DFT results

* LaZn$_4$ (space group Cmcm), element: Zn: r2SCAN meta-GGA binding energy of the most easily removed Zn atom 0.96 eV, deinsertion voltage for the most easily removed zinc atom 0.48 V, partial atomic volume of the most easily extracted zinc atom 20.3 Å^3, change in net cell magnetisation due to a single neutral Zn vacancy 0.00 μ_B